Simulation summary

trigonal YSc3Al2N6 in No. 164, point defect V_Y×, 48-atom supercell, referenced to the pure elements; r2SCAN; energy of formation: 7.6 eV
monoclinic SrCaI4 in No. 10, ultrathin sheet, thickness of 2 layers; r²SCAN+D3(BJ) (remark: doubtful); electron band mass: 0.56 m₀
tetragonal Ca2IrCuN in No. 123; SG4; density of states N(E) averaged over approximately EF ± 0.4 eV: 0.370 states/eV per atom
orthorhombic CdZn4SeTe4 in No. 44; HSE06; calculated bandgap energy: 1.9 eV